First-principles data

- terbium disulfide [P2<sub>1</sub>/c]: r2SCAN+SOC (remark: The undoped crystal's own electrons and holes change the coefficient by 10 μV/K or more up to 10¹⁸ per cm³ at 600 K and up to 10¹⁹ at 900 K, and the second set's often at heavier doping and lower temperature too. Those values hang on the gap, and on giving electrons and holes the same relaxation time. r2SCAN usually makes a gap too narrow. In the DFT code and without spin-orbit coupling, HSE06 gives these bands a gap of 1.06 eV) 600 K conductivity-to-relaxation-time ratio (undoped) 0.017 ×10¹⁸ per Ω m s, 900 K conductivity-to-relaxation-time ratio (undoped) 0.23 ×10¹⁸ per Ω m s
- niobium(V) oxytriiodide [C2]: HSE06+SOC intrinsic σ/τ along the most conductive axis at 900 K 0.0047 ×10¹⁸ per Ω m s, electrical conductivity divided by relaxation time (undoped, second-best conducting axis, 900 K) 0.0010 ×10¹⁸ per Ω m s, undoped conductivity-to-relaxation-time ratio in the third most conductive principal direction at 900 K 0.00051 ×10¹⁸ per Ω m s
- PtBe<sub>5</sub> [F-43m]: HSE06+SOC 300 K conductivity-to-relaxation-time ratio (undoped) 0.016 ×10¹⁸ per Ω m s, 600 K conductivity-to-relaxation-time ratio (undoped) 1.1 ×10¹⁸ per Ω m s, 900 K conductivity-to-relaxation-time ratio (undoped) 5.3 ×10¹⁸ per Ω m s
- AuSiP [R3m]: r2SCAN+SOC (remark: The undoped crystal's own electrons and holes change the coefficient by 10 μV/K or more up to 10¹⁹ per cm³ at 900 K, and the second set's often at heavier doping and lower temperature too. Those values hang on the gap, and on giving electrons and holes the same relaxation time. r2SCAN usually makes a gap too narrow. HSE06 gives these bands a gap of 1.34 eV) undoped electrical conductivity over relaxation time along the a axis at 600 K 0.0018 ×10¹⁸ per Ω m s, undoped electrical conductivity over relaxation time along the a axis at 900 K 0.083 ×10¹⁸ per Ω m s, undoped electrical conductivity over relaxation time along the c axis at 600 K 0.0018 ×10¹⁸ per Ω m s, undoped electrical conductivity over relaxation time along the c axis at 900 K 0.090 ×10¹⁸ per Ω m s